ferroelectric orthorhombic ZrO2, Ru dopant on a Zr site, each chemical potential set to the energy per atom of the pure element by r²SCAN with HSE06 band edges (remark: not checked against measurements) => formation energy for E_F in the middle of the band gap 9.06 eV, favored charge state for the Fermi level at the gap center 0.00 e
ZrHfO4 [Pc], W dopant on a Hf site, N↑ − N↓ equivalent to 1 μB at q = +1 and 2 μB at q = 0 by HSE06 hybrid DFT (remark: such barriers missed their lab check, and real ones can be far lower) => classical e⁻ capture barrier (CCD curve crossing, q_initial = +1) 0.43 eV, Marcus activation energy for electron capture by the defect in charge state +1 0.40 eV
aqueous conversion of [Sb(C2O4)(OH)(H2O)] (distorted seesaw, singlet, ligand bound by 2 carboxyl O) to [Sb(C2O4)(OH)(H2O)2] (square pyramidal, singlet, ligand bound by 2 carboxyl O), balanced by liquid water; ligand, in any protonation state: oxalate by ωB97M-V/SMD//B3LYP-D4 with no outer waters (remark: not checked against measurements) => standard free energy change ΔG° at 25 °C 5.6 kJ/mol
gaseous SnCl2(OAc), name: (acetato)dichlorotin by ωB97M-V//ωB97X-D3(BJ) (remark: not checked against measurements) => IE_ad 7.60 eV
the gas-phase dissociation NbFCl → NbF + Cl by B2GP-PLYP-D3(BJ)//ωB97X-D3(BJ) (remark: not checked against measurements) => BDE at 0 K 5.21 eV
the aqueous cleavage of the Si-O bond of Si(CH2Cl)(OH)2-OSiH3 (a cluster model of a low-k film or a silane's monolayer) by F⁻, 3 further explicit waters, etchant at 1 mol/L, associative path by DLPNO-CCSD(T)/CBS//B3LYP-D4 plus ωB97M-V/SMD solvation (remark: this method missed its lab check) => G(reactant complex) − G(separated reactants) at 25 °C 18.8 kJ/mol, activation free energy from the separated reactants to the first transition state (Si–F bond formation) at 25 °C 43.8 kJ/mol, Gibbs free energy change for forming the intermediate adduct from the separated reactants at 25 °C 31.9 kJ/mol, Gibbs energy at 25 °C of the second transition state, where the silicon–oxygen bond breaks, referenced to infinitely separated reactants 64.7 kJ/mol, Gibbs free energy of the product complex relative to the separated reactants at 25 °C 37.3 kJ/mol
SiOCH, modeled as methylated amorphous SiO2 with 2.8 Si-CH3 and 1.4 OH per nm², reaction C2H3O2* + H2O → AcOH + OH* at a full inhibitor layer of acetic acid (bound by AcOH + OH* → C2H3O2* + H2O; 0.7 per nm²), slab cell with a surface area of 1.45 nm² by r²SCAN+rVV10 (remark: this method missed its lab check on layers' densities and losses; one patch of a glass that a learned potential made; the slab may have a lower form) => activation energy E_a referenced to the adsorbed state 0.48 eV, apparent activation energy relative to the separated reactants -0.05 eV, reaction energy before product desorption, relative to the separated reactants -0.51 eV, overall reaction energy, separated reactants to separated products -0.01 eV, energy cost of desorbing the volatile by-product 0.50 eV
splitting of the Si–O linkage of SiF3-OSi(NH2)3 (a molecular model of silicon oxynitride) by the OH⁻ anion in aqueous media, associative pathway, 3 additional explicit waters, etchant concentration 1 mol/L by ωB97M-V/SMD//B3LYP-D4 (remark: this method missed its lab check) => G(reactant complex) − G(separated reactants) at 25 °C 34.8 kJ/mol, G_rel of the 1st intermediate (adduct, T = 25 °C, referenced to separated reactants) 18.2 kJ/mol, G(INT2, adduct) − G(separated reactants) at 25 °C -69.8 kJ/mol, relative Gibbs energy of intermediate 3 (adduct, 25 °C, separated reactants = 0) -34.7 kJ/mol, relative Gibbs energy of intermediate 4 (adduct, 25 °C, separated reactants taken as zero) -46.9 kJ/mol, G_rel of the 5th TS (Si-O bond scission, T = 25 °C, referenced to separated reactants) -15.5 kJ/mol
silicon–hydrogen bond cleavage by the NH2O⁻ ion in water for silicon modeled as a Si(SiH3)3-H cluster, associative pathway, 3 additional explicit waters, etchant concentration 1 mol/L by ωB97M-V/SMD//B3LYP-D4 (remark: this method missed its lab check) => gas-phase electronic contribution to the activation free energy at 25 °C -14.4 kJ/mol, continuum solvation correction ΔΔG_solv to the free-energy barrier at 25 °C 38.6 kJ/mol, ZPE correction to the activation free energy at 25 °C -0.8 kJ/mol, thermal enthalpy correction to ΔG‡ (excluding ZPE) at 25 °C 0.8 kJ/mol, entropic component of the activation free energy (−TΔS, 25 °C) 51.9 kJ/mol
(Y, Ge)-codoped Hf0.5Zr0.5O2 in the antipolar Pbca structure (6.25% and 3.12% cation substitution, respectively, with compensating vacancies at 1.56% of O sites), fully relaxed Zr15Hf14Y2GeO63 supercell, one special quasi-random structure by r2SCAN meta-GGA (remark: not checked against measurements) => energy relative to the polar orthorhombic Pca2_1 phase -5.6 meV per formula unit
t-KNbO3(001) (space group P4mm) between Ir-terminated IrAl(001) electrodes in short circuit, thickness 17 cation planes, terminated by KO, IrAl in the CsCl structure strained to match the ferroelectric, abrupt junctions, single-domain state by PBEsol on r²SCAN+rVV10 geometries (remark: not checked against measurements; the electrode is strained by up to 6.1%; sensitive to the k-mesh; carriers spilled into the film in r2SCAN+rVV10, so barriers and fields reflect a pinned band edge, not the interface) => electric field in the film perpendicular to the interfaces (positive in the polarisation direction) -2.2 MV/cm
third intermediate in the aqueous cleavage of the Si-O bond of Si(OH)3-OSiH3 (a cluster model of SiO2) by HF with acetic acid, 3 further explicit waters, etchant at 1 mol/L, its parts already together, associative path; at this point: adduct by ωB97M-V/SMD//B3LYP-D4 => Wiberg bond index of the Si–O bond to the leaving group 0.37, IAO-derived charge of the silicon center 1.92 e, IAO charge on the leaving O -0.85 e, Wiberg bond index (WBI) for the new Si-F bond 0.53
ionization of the monoanion [WO2Cl2(OH)(H2O)]⁻ to the dianion [WO2Cl2(OH)2]²⁻ and H⁺ in aqueous media by ωB97M-V/SMD//B3LYP-D4 with 12 explicit outer waters (remark: this method missed its lab check; the method's mean absolute error on like measurements is 1.6 log units) => pK_a at 25 °C 2.2, standard Gibbs energy of reaction (Δ_rG°) at 25 °C 12.7 kJ/mol
amorphous In-Ga-Zn oxide (In:Ga:Zn = 10:1:1), In atom (bonded to 5 O; to 6 O without the defect; 2.26 Å from the defect) at an O vacancy (charge +2; the missing O was bonded to 3 In; nearest metals In at 2.3 Å, In at 2.5 Å, In at 3.0 Å, In at 3.2 Å and In at 3.5 Å) by r2SCAN meta-GGA (remark: not checked against measurements; a learned potential made the glass; without the cell's charged background, about 0.2 eV higher per unit of positive charge; with the core hole its sign may differ) => In 1s BE shift (initial state only) vs. mean In BE of the defect-free film 0.42 eV, defect-induced initial-state shift in the In 1s binding energy of the same atom 0.48 eV
interstitial H in amorphous In-Ga-Zn oxide (In:Ga:Zn = 1:4:1), charge -1, with H bonded to Zn at 1.58 Å, Ga at 1.79 Å, and 2.38 Å from the nearest O by r2SCAN meta-GGA (remark: a learned potential made the glass; this method's wavenumbers just missed their lab check) => highest H vibrational frequency in the harmonic approximation 1756 1/cm, QTAIM charge of H -0.43 e
the reaction Ru(s) + O2(g) → RuO2(s) by optB88-vdW//rev-vdW-DF2 (remark: not checked against measurements) => ΔE_el for the reaction -3.79 eV, reaction free energy ΔG(T = 200 °C, p_i = 1 bar for each gas) -2.83 eV, reaction free energy ΔG(T = 300 °C, p_i = 1 bar for each gas) -2.64 eV, reaction free energy ΔG(T = 400 °C, p_i = 1 bar for each gas) -2.45 eV
low-density a-InGaZnO4 model with ρ = 4.75 g·cm⁻³, O atom (bonded to 2 Ga and 1 Zn at 1.86 to 2.03 Å), quenched, defect-free, sample ID 3 by HSE06 on r²SCAN geometries (remark: such values missed their lab check; a learned potential made the glass) => ¹⁷O quadrupolar coupling constant C_Q 5.88 MHz
fully oxygen-covered TiN(111), with the O adatoms extending the N sublattice and a third of them carrying H, intact adsorbed MoF6, θ = 1.08 nm⁻² by r²SCAN on r²SCAN+rVV10 geometries (remark: an idealized termination; may be in another magnetic state; a bond of the surface opens) => Φ_(surface+adsorbate) 5.41 eV
amorphous TiO2 with 4.1 OH/nm², reaction O-H* + Ru(EtCp)2 → O-Ru(EtCp)* + EtCpH (Ru(EtCp)2 = bis(ethylcyclopentadienyl)ruthenium) at a full inhibitor layer of 3-hexyne (bound by hexyne + H* → C6H11*; 2.7 per nm²), less one molecule per cell,, slab cell with a surface area of 1.46 nm² by rev-vdW-DF2//r²SCAN+rVV10 (remark: not checked against measurements; one patch of a glass that a learned potential made; the separated products may be too high) => overall reaction energy, separated reactants to separated products 1.48 eV
WSi2 [I4/mmm], vacancy-assisted Sn migration, at a Si lattice site with a paired Si vacancy, rich limits bounded by the pure elements or by spontaneously forming vacancies, no competing compounds included by r2SCAN meta-GGA (remark: this method missed its lab check; may not be converged with the cell's size; diffusion in real samples may be far faster) => W-rich activation energy for diffusion via equilibrium vacancies 1.92 eV, Si-rich activation energy for diffusion via equilibrium vacancies 2.39 eV
Al7GaN8 [Cm], P dopant on a N site, ordered alloy, 2a site coordinated by 3 Al and 1 Ga at an average distance of 1.91 Å, under the growth conditions most favorable for this defect, Δμ_P = -0.78 eV and Δμ_N = -1.03 eV relative to the elemental phases by r²SCAN with HSE06 band edges (remark: an unsure finite-size correction; not checked against measurements) => E_form at the VBM (q = +6) 1.56 eV, E_form at the VBM (q = +5) 2.74 eV, E_form at the VBM (q = +4) 2.56 eV, E_form at the VBM (q = +3) 2.56 eV
amorphous TiN with one Ti atom replaced by Mo, mean value over the sites sampled by r2SCAN meta-GGA (remark: not checked against measurements; a learned potential made the glass; the electronic state varies in some hops; sites were chosen for an easy hop of the host's atom) => ΔE‡ for the hop into a neighboring Ti vacancy 1.86 eV, vacancy-hop activation energy relative to Ti self-diffusion (migration barrier difference minus binding energy) 0.44 eV
gaseous Si(OMe)2(OAc), name: (acetato)dimethoxosilicon by ωB97M-V//ωB97X-D3(BJ) (remark: not checked against measurements) => adiabatic electron affinity (anion optimises to a rearranged structure) 1.64 eV
amorphous HfO2 on amorphous SiO2, Si atom (bonded to 3 O at 1.63 to 1.68 Å and 1 Si at 2.58 Å; 1.4 Å from the defect's centre; 2.0 Å into the amorphous SiO2 from the interface) at an O vacancy (charge 0; 3.1 Å into the amorphous SiO2 from the interface) in a stack by HSE06 hybrid DFT (remark: one small model of the interface) => q_IAO(Si) in the ground state 1.31 e
bixbyite In2O3 [Ia-3], S on O's site, net spin 1 μB at charge +1 and 0 μB at charge 0 by r²SCAN + one-dimensional multiphonon theory with HSE06 coupling (remark: one charge is never the lowest (negative U); the host also self-traps holes; from an extrapolated curve; such values missed their lab check badly, and real capture can be far faster) => direct MPE hole capture cross section at room temperature (initial charge 0) 1.3e-15 cm²
gaseous RuO3F2⁻, doublet, anion of: difluorotrioxoruthenium by ωB97X-D3(BJ) => Hirshfeld charge of the ruthenium atom 0.82 e, lowest O Hirshfeld atomic charge -0.34 e, maximum Hirshfeld partial charge among the O atoms -0.32 e, q_Hirshfeld per F atom -0.40 e, Hirshfeld spin density on Ru 0.41, lowest Hirshfeld spin population on a single O atom -0.39
a-InZnO (In:Zn = 1:3), Zn atom (bonded to 4 O; 3.99 Å from the defect) at an O vacancy (charge +2; the missing O was bonded to 1 In and 3 Zn; nearest metals In at 2.1 Å, Zn at 2.3 Å, Zn at 2.7 Å, Zn at 3.1 Å and Zn at 3.2 Å) by LAK on r²SCAN geometries (remark: such values missed their lab check; a learned potential made the glass) => zinc-67 quadrupolar coupling C_Q -18.4 MHz
amorphous In-Zn oxide (In:Zn = 5:1), In atom (neighbours O at 2.06, 2.10, 2.11 and 2.12 Å; H at 2.41 Å; nearest metal In at 3.48 Å; 2.41 Å from the defect) at an O vacancy holding two H (charge +1; as two H on metals; the missing O was bonded to 3 In; nearest metals In at 2.1 Å, In at 2.1 Å, In at 2.2 Å, Zn at 3.3 Å and Zn at 3.4 Å) by LAK on r²SCAN geometries (remark: a learned potential made the glass; the structure isn't a minimum in HSE06; the isotropic part lacks core polarization; this form is never the stable one in HSE06) => a_iso(¹¹⁵In) -102 MHz, ¹¹⁵In hyperfine coupling tensor principal component (smallest in magnitude) -95.0 MHz, principal ¹¹⁵In hyperfine coupling constant of intermediate magnitude -105 MHz, principal value of A(¹¹⁵In) with the largest magnitude -107 MHz
D022 Al3Nb(112) / 7.3 O atoms per nm² / D022 Al3Nb(112) junction, stacking from bottom to top, close-packed rows parallel, leads aligned by LDA + Landauer transport (remark: the same calculation in r2SCAN missed its lab check on sharp joins of pure metals; an idealized interface; sensitive to the cell, as the crystal has few channels; its magnetic state is unsure) => spin-up specific resistance 22.2 fΩ m², specific resistance of the spin-down channel 22.2 fΩ m²
gas-phase electron-impact dissociative ionization CrOF3 + e⁻ → F⁺ + CrOF2 + 2e⁻ by r²SCAN-D4//ωB97X-D3(BJ) (remark: not checked against measurements) => thermodynamic energy threshold E_thr at 0 K 21.62 eV
hfac* + HCOOH* → Hhfac* + HCOO* on Rh(211), Hhfac: hexafluoroacetylacetone (enol), hfac: hexafluoroacetylacetonate by rev-vdW-DF2 => breaking O-H bond distance at the TS 1.59 Å, r(O···H) of the newly forming bond in the transition structure 1.02 Å, ν_imag of the transition state (magnitude, slab frozen) 26 1/cm, net charge on the adsorbate at the saddle point (Bader partitioning) -1.13 e, ZPE(TS) − ZPE(reactant state) 0.01 eV
C54 TiGe2 [Fddd], a < b < c axis setting by LAK (remark: not checked against measurements) => A_FS (sum of spin-up and spin-down) 21.7 Å⁻², ⟨v_F⟩ 7.55 ×10⁵ m/s, DOS at E_F 0.321 states/(eV atom)